Calculated properties

- Ba2GeAs2P2 (I212121), temperature: 600, bands: hse06, carriers: electrons, doping: 19: AMSET without the carriers' screening of phonons (r2SCAN's bands fitted to HSE06's, with spin-orbit coupling) Seebeck coefficient with 10¹⁹ electrons per cm³ at 600 K by AMSET -504 μV/K, peak power factor with electrons at 600 K by AMSET 13.1 μW/(cm K²), peak power factor with electrons at 600 K by AMSET along the best axis 18.3 μW/(cm K²), ratio of the best axis's peak power factor with electrons at 600 K by AMSET to the worst axis's at that doping 2.2, peak figure of merit with electrons at 600 K for an assumed lattice 0.57
- monoclinic In2KSe3TeTl (No. 5), temperature: 600, bands: hse06, carriers: electrons, doping: 19: AMSET without the carriers' screening of phonons (r2SCAN's bands fitted to HSE06's, with spin-orbit coupling) Seebeck coefficient with 10¹⁹ electrons per cm³ at 600 K by AMSET -378 μV/K, peak power factor with electrons at 600 K by AMSET 10.3 μW/(cm K²), peak power factor with electrons at 600 K by AMSET along the best axis 16.8 μW/(cm K²), ratio of the best axis's peak power factor with electrons at 600 K by AMSET to the worst axis's at that doping 2.4, peak figure of merit with electrons at 600 K for an assumed lattice 0.41
- monoclinic HgMg2Sb4Zn (No. 7), temperature: 600, bands: hse06, carriers: electrons, doping: 19: AMSET without the carriers' screening of phonons (r2SCAN's bands fitted to HSE06's, with spin-orbit coupling) Seebeck coefficient with 10¹⁹ electrons per cm³ at 600 K by AMSET -358 μV/K, peak power factor with electrons at 600 K by AMSET 46.8 μW/(cm K²), peak power factor with electrons at 600 K by AMSET along the best axis 51.9 μW/(cm K²), ratio of the best axis's peak power factor with electrons at 600 K by AMSET to the worst axis's at that doping 1.4, peak figure of merit with electrons at 600 K for an assumed lattice 1.42
- tetragonal Ag2HgSiTe4 (No. 82), temperature: 600, bands: hse06, carriers: electrons, doping: 19: AMSET without the carriers' screening of phonons (r2SCAN's bands fitted to HSE06's, with spin-orbit coupling) Seebeck coefficient with 10¹⁹ electrons per cm³ at 600 K by AMSET -121 μV/K
- Pb7Bi4Te13 (P-1), temperature: 600, carriers: electrons, doping: 19: AMSET, without screening, in r2SCAN with spin-orbit coupling Seebeck coefficient with 10¹⁹ electrons per cm³ at 600 K by AMSET -257 μV/K
- tetragonal AuInSn2Te8Zn2 (No. 81), temperature: 600, bands: hse06, carriers: electrons, doping: 19: AMSET without the carriers' screening of phonons (r2SCAN's bands fitted to HSE06's, with spin-orbit coupling) Seebeck coefficient with 10¹⁹ electrons per cm³ at 600 K by AMSET -362 μV/K, peak power factor with electrons at 600 K by AMSET 23.5 μW/(cm K²), peak power factor with electrons at 600 K by AMSET along the best axis 32.1 μW/(cm K²), ratio of the best axis's peak power factor with electrons at 600 K by AMSET to the worst axis's at that doping 4.7, peak figure of merit with electrons at 600 K for an assumed lattice 0.93
- monoclinic CaCeLa2N4 (No. 12), temperature: 600, bands: hse06, carriers: electrons, doping: 19: AMSET without the carriers' screening of phonons (r2SCAN's bands fitted to HSE06's, with spin-orbit coupling) Seebeck coefficient with 10¹⁹ electrons per cm³ at 600 K by AMSET -385 μV/K, peak power factor with electrons at 600 K by AMSET 17.7 μW/(cm K²), peak power factor with electrons at 600 K by AMSET along the best axis 25.4 μW/(cm K²), ratio of the best axis's peak power factor with electrons at 600 K by AMSET to the worst axis's at that doping 2.4, peak figure of merit with electrons at 600 K for an assumed lattice 0.57
- rhombohedral AlGaSb2 (No. 160): AMSET without the carriers' screening of phonons (r2SCAN's bands fitted to HSE06's, with spin-orbit coupling) Seebeck coefficient with 10¹⁹ electrons per cm³ at 600 K by AMSET -289 μV/K, rate at which polar phonons scatter electrons in the pure crystal at 600 K 11.2 per ps, share of polar phonons in the pure crystal's scattering of electrons at 600 K 71 %
- cinnabar-type HgSe, temperature: 600, bands: hse06, carriers: electrons, doping: 19: AMSET without the carriers' screening of phonons (r2SCAN's bands fitted to HSE06's, with spin-orbit coupling) Seebeck coefficient with 10¹⁹ electrons per cm³ at 600 K by AMSET -298 μV/K, peak power factor with electrons at 600 K by AMSET 6.8 μW/(cm K²), peak power factor with electrons at 600 K by AMSET along the best axis 8.0 μW/(cm K²), ratio of the best axis's peak power factor with electrons at 600 K by AMSET to the worst axis's at that doping 1.3, peak figure of merit with electrons at 600 K for an assumed lattice 0.29
- orthorhombic SeSn2Te (No. 26), temperature: 600, bands: hse06, carriers: electrons, doping: 19: AMSET without the carriers' screening of phonons (r2SCAN's bands fitted to HSE06's, with spin-orbit coupling) Seebeck coefficient with 10¹⁹ electrons per cm³ at 600 K by AMSET -354 μV/K, peak power factor with electrons at 600 K by AMSET 33.5 μW/(cm K²), peak power factor with electrons at 600 K by AMSET along the best axis 66.4 μW/(cm K²), ratio of the best axis's peak power factor with electrons at 600 K by AMSET to the worst axis's at that doping 5.0, peak figure of merit with electrons at 600 K for an assumed lattice 0.98
- rhombohedral Cu4P10Sn (No. 160), temperature: 600, bands: hse06, carriers: electrons, doping: 19: AMSET without the carriers' screening of phonons (r2SCAN's bands fitted to HSE06's, with spin-orbit coupling) Seebeck coefficient with 10¹⁹ electrons per cm³ at 600 K by AMSET -273 μV/K, peak power factor with electrons at 600 K by AMSET 52.7 μW/(cm K²), peak power factor with electrons at 600 K by AMSET along the best axis 66.7 μW/(cm K²), ratio of the best axis's peak power factor with electrons at 600 K by AMSET to the worst axis's at that doping 2.5, peak figure of merit with electrons at 600 K for an assumed lattice 1.07
- monoclinic Ag2Ga2SeTe3 (No. 5): AMSET without the carriers' screening of phonons (r2SCAN's bands fitted to HSE06's, with spin-orbit coupling) Seebeck coefficient with 10¹⁹ electrons per cm³ at 600 K by AMSET -133 μV/K, rate at which polar phonons scatter electrons in the pure crystal at 600 K 29.7 per ps
- tetragonal Au2CuTaTe4 (No. 111), temperature: 600, bands: hse06, carriers: electrons, doping: 19: AMSET without the carriers' screening of phonons (r2SCAN's bands fitted to HSE06's, with spin-orbit coupling) Seebeck coefficient with 10¹⁹ electrons per cm³ at 600 K by AMSET -493 μV/K, peak power factor with electrons at 600 K by AMSET 22.4 μW/(cm K²), peak power factor with electrons at 600 K by AMSET along the best axis 37.0 μW/(cm K²), ratio of the best axis's peak power factor with electrons at 600 K by AMSET to the worst axis's at that doping 2.5, peak figure of merit with electrons at 600 K for an assumed lattice 0.96
- trigonal CsNaSb2Sn2 (No. 156), temperature: 600, bands: hse06, carriers: electrons, doping: 19: AMSET without the carriers' screening of phonons (r2SCAN's bands fitted to HSE06's, with spin-orbit coupling) Seebeck coefficient with 10¹⁹ electrons per cm³ at 600 K by AMSET -365 μV/K, peak power factor with electrons at 600 K by AMSET 37.4 μW/(cm K²), peak power factor with electrons at 600 K by AMSET along the best axis 48.9 μW/(cm K²), ratio of the best axis's peak power factor with electrons at 600 K by AMSET to the worst axis's at that doping 3.4, peak figure of merit with electrons at 600 K for an assumed lattice 1.21
- Sr3LuBi3 (P213), temperature: 600, bands: hse06, carriers: electrons, doping: 19: AMSET without the carriers' screening of phonons (r2SCAN's bands fitted to HSE06's, with spin-orbit coupling) Seebeck coefficient with 10¹⁹ electrons per cm³ at 600 K by AMSET -457 μV/K, peak power factor with electrons at 600 K by AMSET 7.4 μW/(cm K²), peak power factor with electrons at 600 K by AMSET along the best axis 7.4 μW/(cm K²), ratio of the best axis's peak power factor with electrons at 600 K by AMSET to the worst axis's at that doping 1.0, peak figure of merit with electrons at 600 K for an assumed lattice 0.40
- monoclinic In2Se3 (No. 4), temperature: 600, bands: hse06, carriers: electrons, doping: 19: AMSET without the carriers' screening of phonons (r2SCAN's bands fitted to HSE06's, with spin-orbit coupling) Seebeck coefficient with 10¹⁹ electrons per cm³ at 600 K by AMSET -268 μV/K, peak power factor with electrons at 600 K by AMSET 8.4 μW/(cm K²), peak power factor with electrons at 600 K by AMSET along the best axis 12.3 μW/(cm K²), ratio of the best axis's peak power factor with electrons at 600 K by AMSET to the worst axis's at that doping 5.3, peak figure of merit with electrons at 600 K for an assumed lattice 0.23